Computed values

Q: What does harmonic transition-state theory on optB88-vdW//rev-vdW-DF2 give for the dissociation of adsorbed Ir(EtCp)(cyclo[CCH2CH2CHCHCH2CH2CH]) into adsorbed Ir(EtCp) and adsorbed cyclo[CCH2CH2CHCHCH2CH2CH] on iridium(211) (remark: the same calculation in rev-vdW-DF2 missed its lab check on barriers; an adsorbate's ring lies on the surface, and has nearly left its metal; the saddle has no imaginary mode on a rigid slab)?
A: The lg(k_fwd/s⁻¹) at 200 °C is 10.3, the lg(k_fwd/s⁻¹) at 300 °C is 10.8, the lg(k_fwd/s⁻¹) at 400 °C is 11.1 and the log10(k_rev/s⁻¹) at 300 °C, per site at unit coverages is 6.1.

Task: estimate the harmonic transition-state theory on RPBE//rev-vdW-DF2 result for the surface reaction CH3CH2I_ads → C2H5_ads + I_ads on Rh(111) with 9.9 × 10¹⁴ cm⁻² of preadsorbed F (1.01 nm² cell).
Answer: lg(k_fwd/s⁻¹) at 200 °C 6.3, lg(k_fwd/s⁻¹) at 300 °C 7.5, lg(k_fwd/s⁻¹) at 400 °C 8.3 and log10(k_rev/s⁻¹) at 300 °C, per site at unit coverages 10.2

Task: estimate the harmonic transition-state theory on RPBE//rev-vdW-DF2 result for the surface reaction CH3CH2I* → C2H5* + I* on the (110) face of molybdenum with 1.1 preadsorbed C6H5CH3 per nm² (1.75 nm² cell) (remark: further bonds break past the saddle).
Answer: lg(k_fwd/s⁻¹) at 200 °C 11.3, lg(k_fwd/s⁻¹) at 300 °C 11.5, lg(k_fwd/s⁻¹) at 400 °C 11.7 and log10(k_rev/s⁻¹) at 300 °C, per site at unit coverages -2.7

Task: estimate the harmonic transition-state theory on RPBE//rev-vdW-DF2 result for the reaction CHC* → C2* + H* on Si/Ti-terminated C54-TiSi2(131) (axes a < b < c).
Answer: lg(k_fwd/s⁻¹) at 200 °C 3.5, lg(k_fwd/s⁻¹) at 300 °C 5.2, lg(k_fwd/s⁻¹) at 400 °C 6.4 and log10(k_rev/s⁻¹) at 300 °C, per site at unit coverages 6.5

Q: What does harmonic transition-state theory on rev-vdW-DF2 give for the reaction IrCl(CO)3* → IrCl(CO)2* + CO* on Al/Ir-terminated IrAl(110) precovered with 5.9 CH3 per nm² (1.02 nm² cell) (remark: this method missed its lab check on clean surfaces' barriers; may be too fast, as any rise to the separated fragments isn't counted)?
A: The lg(k_fwd/s⁻¹) at 200 °C is 8.6, the lg(k_fwd/s⁻¹) at 300 °C is 9.3, the lg(k_fwd/s⁻¹) at 400 °C is 9.8 and the log10 of the reactive sticking probability at 300 °C, assuming no blocking by the layer is 0.0.

Q: What does harmonic transition-state theory on rev-vdW-DF2 give for the reaction CoCp(CO)2* → Co(cyclo[CCHCHCHCH])(CO)2* + H* on Si-terminated CoSi2(111) precovered with 2.0 (Cp) per nm² (1.49 nm² cell) (remark: this method missed its lab check on clean surfaces' barriers; the layer rearranges into a higher form than its reference, and a lower one may exist; the search may have missed a lower arrangement of the layer; may be too fast, as any rise to the separated fragments isn't counted)?
A: The lg(k_fwd/s⁻¹) at 200 °C is 3.1, the lg(k_fwd/s⁻¹) at 300 °C is 4.8, the lg(k_fwd/s⁻¹) at 400 °C is 6.0 and the log10 of the reactive sticking probability at 300 °C, assuming no blocking by the layer is -3.6.

Task: estimate the harmonic transition-state theory on rev-vdW-DF2 result for the reaction CH3* → CH2* + H* on Si-terminated PtSi(011) (axes b < a < c) precovered with 3.8 CH3 per nm² (1.58 nm² cell) (remark: this method missed its lab check on clean surfaces' barriers).
Answer: lg(k_fwd/s⁻¹) at 200 °C -5.8, lg(k_fwd/s⁻¹) at 300 °C -2.6, lg(k_fwd/s⁻¹) at 400 °C -0.4 and log10(k_rev/s⁻¹) at 300 °C, per site at unit coverages 3.8

Task: estimate the harmonic transition-state theory on rev-vdW-DF2 result for the fragmentation of surface-bound CH3CHCHN(CH3)CH3 into N(CH3)2 and CH3CHCH adsorbates on NiSi(010) (Ni and Si in the terminating layer, unit cell edges b < a < c) (remark: this method missed its lab check on barriers).
Answer: lg(k_fwd/s⁻¹) at 200 °C 7.2, lg(k_fwd/s⁻¹) at 300 °C 8.5, lg(k_fwd/s⁻¹) at 400 °C 9.3, log10(k_rev/s⁻¹) at 300 °C, per site at unit coverages 2.0 and log10 of the reactive sticking coefficient at 300 °C 0.0

Task: estimate the harmonic transition-state theory on RPBE//rev-vdW-DF2 result for the reaction HCl* → Cl* + H* on Al/Cu-terminated θ-CuAl2(101).
Answer: lg(k_fwd/s⁻¹) at 200 °C 10.8, lg(k_fwd/s⁻¹) at 300 °C 11.0, lg(k_fwd/s⁻¹) at 400 °C 11.1, log10(k_rev/s⁻¹) at 300 °C, per site at unit coverages -0.2 and log10 of the reactive sticking coefficient at 300 °C -3.4

Task: estimate the harmonic transition-state theory on rev-vdW-DF2 result for the elementary step Al(CH3CH(CH2)CH3)I* → Al(CH3CH(CH2)CH3)* + I* on Al-terminated D0_23 ZrAl3(110) (remark: this method missed its lab check on barriers).
Answer: lg(k_fwd/s⁻¹) at 200 °C 12.1, lg(k_fwd/s⁻¹) at 300 °C 12.2, lg(k_fwd/s⁻¹) at 400 °C 12.2 and log10(k_rev/s⁻¹) at 300 °C, per site at unit coverages 11.8

Q: What does harmonic transition-state theory on optB88-vdW//rev-vdW-DF2 give for the reaction CH3CH* → CH3C* + H* on Al/Ru-terminated RuAl(110) (remark: the same calculation in rev-vdW-DF2 missed its lab check on barriers; the saddle is mainly another motion than the bond's breaking)?
A: The lg(k_fwd/s⁻¹) at 200 °C is 12.5, the lg(k_fwd/s⁻¹) at 300 °C is 12.7, the lg(k_fwd/s⁻¹) at 400 °C is 12.9 and the log10(k_rev/s⁻¹) at 300 °C, per site at unit coverages is 3.6.

Task: estimate the harmonic transition-state theory on RPBE//rev-vdW-DF2 result for AlH(CH3)2* → AlH(CH3)* + CH3* on the (110) face of NiAl, Al/Ni-terminated, with 2.4 acac nm⁻² preadsorbed (1.64 nm² cell, acac: acetylacetonate) (remark: an adsorbed state may be short-lived).
Answer: lg(k_fwd/s⁻¹) at 200 °C 6.9, lg(k_fwd/s⁻¹) at 300 °C 7.9 and lg(k_fwd/s⁻¹) at 400 °C 8.5

Task: estimate the harmonic transition-state theory on rev-vdW-DF2 result for H2* → 2 H* on F-precovered Ru(0001) (11.8 F/nm²) (1.02 nm² cell) (remark: this method missed its lab check on clean surfaces' barriers).
Answer: lg(k_fwd/s⁻¹) at 200 °C 4.6, lg(k_fwd/s⁻¹) at 300 °C 5.5, lg(k_fwd/s⁻¹) at 400 °C 6.2, log10(k_rev/s⁻¹) at 300 °C, per site at unit coverages 7.6 and log10 of the reactive sticking probability at 300 °C, assuming no blocking by the layer -6.5

Task: estimate the harmonic transition-state theory on rev-vdW-DF2 result for the reaction MoH2Cp2* + H* → MoH2(Cp)* + CpH* on Mo/Si-terminated tetragonal MoSi2(110) (remark: this method missed its lab check on barriers; only an estimate, as no saddle converged).
Answer: base-10 logarithm of the per-site forward rate constant in s⁻¹ at 200 °C and unit coverages 1.6, base-10 logarithm of the per-site forward rate constant in s⁻¹ at 300 °C and unit coverages 3.5, base-10 logarithm of the per-site forward rate constant in s⁻¹ at 400 °C and unit coverages 4.8 and log10(k_rev/s⁻¹) at 300 °C, per site at unit coverages 0.8

Q: What does harmonic transition-state theory on rev-vdW-DF2 give for the reaction SiBr2Cl2* → SiBr2Cl* + Cl* on Si-terminated ZrSi2(021) (axes c < a < b) (remark: this method missed its lab check on barriers; DFT didn't follow the whole path)?
A: The lg(k_fwd/s⁻¹) at 200 °C is 10.6, the lg(k_fwd/s⁻¹) at 300 °C is 10.9, the lg(k_fwd/s⁻¹) at 400 °C is 11.1, the log10(k_rev/s⁻¹) at 300 °C, per site at unit coverages is -4.1 and the log10 of the reactive sticking coefficient at 300 °C is -2.5.

Task: estimate the harmonic transition-state theory on rev-vdW-DF2 result for the reaction Al(CH3)2Cl* → Al(CH3)Cl* + CH3* on Al-terminated Al3Ta(110) precovered with 8.6 CH3 per nm² (1.4 nm² cell) (remark: this method missed its lab check on clean surfaces' barriers; the layer has a lower arrangement that the search missed; the layer rearranges into a higher form than its reference, and a lower one may exist; may be too fast, as any rise to the separated fragments isn't counted).
Answer: lg(k_fwd/s⁻¹) at 200 °C -21.6, lg(k_fwd/s⁻¹) at 300 °C -16.2, lg(k_fwd/s⁻¹) at 400 °C -12.4 and log10 of the reactive sticking probability at 300 °C, assuming no blocking by the layer -29.0

Q: What does harmonic transition-state theory on RPBE//rev-vdW-DF2 give for the reaction Ta(NH2)Cp2* + H* → Ta(NH2)(Cp)* + CpH* on N-terminated ε-TaN(10-11) (remark: only an estimate, as no saddle converged)?
A: The base-10 logarithm of the per-site forward rate constant in s⁻¹ at 200 °C and unit coverages is -4.2, the base-10 logarithm of the per-site forward rate constant in s⁻¹ at 300 °C and unit coverages is -1.2, the base-10 logarithm of the per-site forward rate constant in s⁻¹ at 400 °C and unit coverages is 0.9 and the log10(k_rev/s⁻¹) at 300 °C, per site at unit coverages is -2.7.

Q: What does harmonic transition-state theory on rev-vdW-DF2 give for AlH(CH2CHCH2)* dissociation to AlH* + CH2CHCH2* on Ni2Al3(10-11)-Al (remark: this method missed its lab check on barriers; the saddle has no imaginary mode on a rigid slab; the barrier may be too low, as DFT didn't follow the whole path; the barrier may be far too high, as the path may not begin at the reactant's lowest pose)?
A: The lg(k_fwd/s⁻¹) at 200 °C is 6.1, the lg(k_fwd/s⁻¹) at 300 °C is 7.5, the lg(k_fwd/s⁻¹) at 400 °C is 8.5 and the log10(k_rev/s⁻¹) at 300 °C, per site at unit coverages is 4.3.

Q: What does harmonic transition-state theory on rev-vdW-DF2 give for the reaction HfCp2Cl* → HfCp2* + Cl* on Hf/N-terminated HfN(100) (remark: this method missed its lab check on barriers)?
A: The lg(k_fwd/s⁻¹) at 200 °C is 6.6, the lg(k_fwd/s⁻¹) at 300 °C is 7.6, the lg(k_fwd/s⁻¹) at 400 °C is 8.4 and the log10(k_rev/s⁻¹) at 300 °C, per site at unit coverages is 8.9.

Task: estimate the harmonic transition-state theory on RPBE//rev-vdW-DF2 result for adsorbed MoO2Cl2 reacting with adsorbed Si to give adsorbed MoO2Cl plus adsorbed SiCl on the Si-terminated (110) surface of Mo3Si precovered with 8.9 Si per nm² (1.35 nm² cell) (remark: an adsorbed state may be short-lived; the surface itself rearranges; the layer rearranges into a higher form than its reference, and a lower one may exist; a lower path, on which other bonds change too, may exist; may be too fast, as any rise to the separated fragments isn't counted; further bonds break past the saddle).
Answer: base-10 logarithm of the per-site forward rate constant in s⁻¹ at 200 °C and unit coverages 3.4, base-10 logarithm of the per-site forward rate constant in s⁻¹ at 300 °C and unit coverages 5.0 and base-10 logarithm of the per-site forward rate constant in s⁻¹ at 400 °C and unit coverages 6.1

Task: estimate the harmonic transition-state theory on rev-vdW-DF2 result for the loss of one H atom from adsorbed CH3CHOH to the Pt(111) surface, leaving CH3COH* and H* (remark: this method missed its lab check on barriers).
Answer: lg(k_fwd/s⁻¹) at 200 °C 9.4, lg(k_fwd/s⁻¹) at 300 °C 9.9, lg(k_fwd/s⁻¹) at 400 °C 10.4 and log10(k_rev/s⁻¹) at 300 °C, per site at unit coverages 4.6